Simulation summary

Compound, Symmetry, Case, Method, Remark, Result
VMo3Se3Te5, No. 156, -, DFT-HSE06, -, density of states within about 0.4 eV of the Fermi level 0.103 states/eV per atom; spin polarisation near the Fermi level 19.10 %; largest spin moment on one atom 1.574 μB
GaMg3, No. 59, -, DFT-PBEsol, doubtful, density of states within about 0.4 eV of the Fermi level 0.406 states/eV per atom
La5Mg4Sr, No. 123, "neutral V_{Mg} (site 1 of 2), 40-atom supercell", DFT-PBEsol, -, density of states within about 0.4 eV of the Fermi level 1.239 states/eV per atom
Ta3V4Sn, P4/mmm, "neutral V-on-Ta antisite (site 1 of 3), 32-atom cell", DFT (LDA), -, density of states within about 0.4 eV of the Fermi level 1.191 states/eV per atom
Al2Nb2Ti3C3, No. 160, "Zr_{Nb} (site 2 of 2), 25% Zr substitution", DFT-r2SCAN, -, density of states within about 0.4 eV of the Fermi level 0.336 states/eV per atom
Pd9AuIn2, P4/mmm, -, DFT-PBEsol, -, density of states within about 0.4 eV of the Fermi level 0.838 states/eV per atom
PdZr2Sb3, No. 115, "neutral V_{Sb} (5-fold site), 24-atom supercell", DFT-r2SCAN, -, density of states within about 0.4 eV of the Fermi level 0.509 states/eV per atom
In2PSb, No. 2, "Te_{P} (6-fold site), 1 out of 9", HSEsol, -, density of states within about 0.4 eV of the Fermi level 0.260 states/eV per atom
Mo3TaS7Se, No. 156, "neutral V_{Se}, 48-atom supercell", optB88-vdW, -, density of states within about 0.4 eV of the Fermi level 0.241 states/eV per atom
Ca3Ru4Ge4, I-43m, "neutral Ge-on-Ca antisite, 44-atom cell", DFT-r2SCAN, -, density of states within about 0.4 eV of the Fermi level 0.499 states/eV per atom
cubic CrN, -, "Hf_{Cr}, 6.25% Hf substitution", DFT (LDA), not the ground state, density of states within about 0.4 eV of the Fermi level 0.997 states/eV per atom; spin polarisation near the Fermi level 33.86 %; net spin moment of the cell 20.75 μB; largest spin moment on one atom 1.329 μB
InZn4Pt3Sr2, No. 21, "Ni_{Zn} (site 1 of 3), 1 out of 12", DFT-HSE06, -, density of states within about 0.4 eV of the Fermi level 0.334 states/eV per atom
RuFeIr6, P4/mmm, "Co substituting for Fe, 1 in 4", DFT-r2SCAN, -, density of states within about 0.4 eV of the Fermi level 0.857 states/eV per atom; spin polarisation near the Fermi level 2.85 %; net spin moment of the cell 1.338 μB; largest spin moment on one atom 3.352 μB
Sb6S2Se2Te5, P-1, "neutral Sb-on-Se antisite, 30-atom cell", BEEF-vdW, -, density of states within about 0.4 eV of the Fermi level 0.309 states/eV per atom
Ti8CN4, No. 166, "neutral Ar_{i}, 26-atom supercell", r2SCAN-L, -, density of states within about 0.4 eV of the Fermi level 0.567 states/eV per atom
ZnCuNiRh, No. 216, "Mn_{Cu}, 1 out of 8", optPBE-vdW, -, density of states within about 0.4 eV of the Fermi level 1.128 states/eV per atom; spin polarisation near the Fermi level -3.44 %; net spin moment of the cell 5.494 μB; largest spin moment on one atom 3.176 μB
CoMgAs, No. 62, -, r2SCAN-L, -, density of states within about 0.4 eV of the Fermi level 0.620 states/eV per atom
L12 Ni3Ge, No. 221, "Sb_{Ni}, 4.17% Sb substitution", DFT-HSE06, -, density of states within about 0.4 eV of the Fermi level 0.386 states/eV per atom
Mo2V, No. 63, -, r2SCAN+SOC, -, density of states within about 0.4 eV of the Fermi level 0.570 states/eV per atom
AgBF5, No. 85, -, HSE12s, -, density of states within about 0.4 eV of the Fermi level 0.075 states/eV per atom
CdAuSn, F-43m, -, DFT-r2SCAN, -, density of states within about 0.4 eV of the Fermi level 0.323 states/eV per atom
Sn2Sc6N, No. 225, "neutral Sn_{i}, 36-atom supercell", DFT-PBEsol, -, density of states within about 0.4 eV of the Fermi level 0.996 states/eV per atom
ZrHf4S9Te, No. 156, "neutral V_{S} (site 5 of 9), 45-atom supercell", HSE12, -, density of states within about 0.4 eV of the Fermi level 0.219 states/eV per atom
AlGaBa, No. 156, -, r2SCAN+SOC, -, density of states within about 0.4 eV of the Fermi level 0.575 states/eV per atom